Computed values

With r2SCAN+U, we obtain for Co2(TeO3)F2 (Pnma) a calculated density of 5.47 g/cm3 and an energy relative to the most stable decomposition products of -21 meV per atom. Calculations on β-AuSe (C2/m) with rev-vdW-DF2 yield a calculated density of 9.83 g/cm3, an energy relative to the most stable decomposition products of -29 meV per atom and a Fermi-level density of states of 0.12 per eV per atom. As measured, YPO4 (I41/amd) has a density of 4.307 g/cm³ (xenotime, 298 K). Calculations on xenotime YPO4 with r2SCAN+rVV10 yield a calculated density of 4.29 g/cm3, an energy relative to the most stable decomposition products of -211 meV per atom and an E_coh of 6.57 eV atom⁻¹. With r2SCAN+rVV10, we obtain for Sb2Te2Se (P-3m1) a calculated density of 6.09 g/cm3, an energy relative to the most stable decomposition products of -9 meV per atom and an E_coh of 2.83 eV atom⁻¹.